β-Si3N4(0001) with 6.0 NH2 and 6.0 NH per nm², band of the C-H stretch of CH3 bonded to N (mixed with the antisymmetric C-H stretch of CH3 bonded to N; the higher in wavenumber of 2 such; 2 modes per cell) at the reacting site before the step N-Hf(NH2)(NMe2)2* + NH3 → N-Hf(NH2)2(NMe2)* + HNMe2 (earlier: Hf(NMe2)4 binds at N-H and loses NMe2 as HNMe2, then NH3 replaces the grafted group's NMe2 with NH2, releasing HNMe2), 1.5 nm² cell; PBEsol (remark: not checked against measurements); IR intensity per cell with the field normal to the surface 9.9 km/mol
SiO2(101) (α-cristobalite, 4.9 single silanols/nm²), band of the Si-O stretch of O bonded to Ru and Si (one mode per cell) at the reacting site after the step O-Ru(C5H5)* + H2O → O-Ru(OH)* + CpH (earlier: RuCp2 binds at O-H and loses Cp as CpH), in-plane cell area of 1.6 nm²; PBEsol (remark: not checked against measurements; the product may have lower forms); IR intensity per cell with the field normal to the surface 97 km/mol
bare GaN(10-10) surface, band of the rock of CH3 bonded to N (the 3rd highest in wavenumber of 3 such; one mode per cell) at the reacting site after the step SiMe3(NMe2) → SiMe3* + NMe2*, in-plane cell area of 1.0 nm²; rev-vdW-DF2 (remark: not checked against measurements; the product may have lower forms); IR intensity per cell with the field normal to the surface 0.0 km/mol
dimerized Si(100)-(2×1) slab with one Si–NH2 and one Si–H bond per dimer (all Si–NH2 on the same side of the row), band of the wag of NH2 bonded to Si (the higher in wavenumber of 2 such; one mode per cell) at the reacting site after the step N-H* + MoO2Cl2 → N-MoO2Cl* + HCl, in-plane cell area of 1.2 nm²; PBEsol (remark: not checked against measurements; the product may have lower forms; rough, from few k-points); absolute IR intensity A per cell (E ∥ surface, both directions summed) 360 km/mol
clean (111) surface of aluminum, band of the Mo-F stretch of F bonded to Al and Mo (mixed with the Al-F stretch of F bonded to Al and Mo; the highest in wavenumber of 3 such; one mode per cell) at the reacting site after the step MoF6 → MoF5* + F*, in-plane cell area of 1.1 nm²; r²SCAN+rVV10 (remark: not checked against measurements; the product may have lower forms); IR intensity per cell with the field normal to the surface 0.0 km/mol
AlN(10-10), with one OH on each top Al and one H on each top N, band of the Al-O stretch of OH bonded to Al (mixed with the bend of OH bonded to Al; motion of the slab's own bonds; 4 modes per cell) at the reacting site before the step O-H* + MoO2Cl2 → O-MoO2Cl* + HCl, 0.9 nm² cell; PBEsol (remark: not checked against measurements; rough, from few k-points); absolute IR intensity A per cell (E ∥ surface, both directions summed) 280 km/mol
(2×2)-O/Ru(0001), 0.25 ML in hcp hollow sites, band of the torsion of CH3 bonded to N (4 modes per cell) at the reacting site after the step Ti(NMe2)4 → Ti(NMe2)3* + NMe2*, in-plane cell area of 1.0 nm²; PBEsol (remark: not checked against measurements; the product may have lower forms); IR intensity per cell with the field normal to the surface 10 km/mol
bare m-HfO2(-111), band of the symmetric Si-C stretch of CH3 bonded to Si (one mode per cell) at the reacting site after the step SiMe3Cl → SiMe3* + Cl*, in-plane cell area of 1.3 nm²; r²SCAN+rVV10 (remark: not checked against measurements; the product may have lower forms); IR intensity per cell with the field normal to the surface 0.3 km/mol
amorphous InGaZnO4 surface model (OH coverage = 6.9 nm⁻²), band of the bend of OH bonded to Ga (one mode per cell) at the reacting site before the step O-H* + O-Si(SiCl3)Cl2* → (O)2Si(SiCl3)Cl* + HCl (earlier: Si2Cl6 binds at O-H and loses Cl as HCl; SiCl3 = trichlorosilyl), in-plane cell area of 1.2 nm²; PBEsol (remark: not checked against measurements; one small patch, and a learned potential made the glass; rough, from few k-points); absolute IR intensity A per cell (E ∥ surface, both directions summed) 97 km/mol
clean (110) surface of molybdenum, band of the bend of SiH bonded to four Mo (the lower in wavenumber of 2 such; one mode per cell) at the reacting site after the step SiH3* → SiH2* + H* (earlier: SiH4 dissociates at its bond to H), in-plane cell area of 1.1 nm²; r²SCAN+rVV10 (remark: not checked against measurements; the product may have lower forms); IR intensity per cell with the field normal to the surface 0.0 km/mol
hydroxylated α-Al2O3(0001), with 15.3 bridging OH per nm², band of the Hf-O stretch of O bonded to C and Hf (mixed with the motion of the slab's own bonds; skeletal bend at Al bonded to six O; 2 modes per cell) at the reacting site after the step O-H* + Hf(OMe)4 → O-Hf(OMe)3* + MeOH, 1.4 nm² cell; r²SCAN+rVV10 (remark: not checked against measurements; the product may have lower forms; less sure, as it couples to atoms that were held); IR intensity per cell with the field normal to the surface 18 km/mol
W(110), with half a layer of O in threefold hollows (2×1), band of the symmetric C-H stretch of CH3 bonded to N (one mode per cell) at the reacting site after the step SiMe3(NMe2) → SiMe3* + NMe2*, 1.1 nm² cell; rev-vdW-DF2 (remark: not checked against measurements; the product may have lower forms); IR intensity per cell with the field normal to the surface 3.9 km/mol
clean (111) surface of iridium, band of the Ir-H stretch of IrH bonded to 9 Ir and Si (one mode per cell) at the reacting site before the step SiH3* → SiH2* + H* (earlier: SiH4 dissociates at its bond to H), in-plane cell area of 1.0 nm²; rev-vdW-DF2 (remark: not checked against measurements; one H had left the Si atom beforehand, which the equation doesn't show); IR intensity per cell with the field normal to the surface 0.2 km/mol